{"formula": "wurtzite AlN", "sg": "P63mc", "case": "O on N's site next to a vacancy of Al, charge 0, spin 1, about Cs symmetry, nucleus: Al with 4 N at 1.83 to 1.92 Å, 4.54 Å from the atom with the most spin", "xc": "DD-PBE0 on HSE06 geometries", "remark": "the isotropic part lacks core polarization", "isotropic ²⁷Al HFCC [MHz]": -4.47, "axial part b of the aluminum-27 hyperfine interaction (A∥ = A_iso + 2b) [MHz]": 0.46}
{"formula": "α-Al2O3", "case": "Ga at the Al position, charge +1, spin 1/2, about C1 symmetry, nucleus: Al with 6 O at 1.85 to 1.97 Å, 3.33 Å from the atom with the most spin", "xc": "r²SCAN on HSE06 geometries", "remark": "the isotropic part lacks core polarization", "isotropic ²⁷Al HFCC [MHz]": -9.16, "axial part b of the aluminum-27 hyperfine interaction (A∥ = A_iso + 2b) [MHz]": 0.63}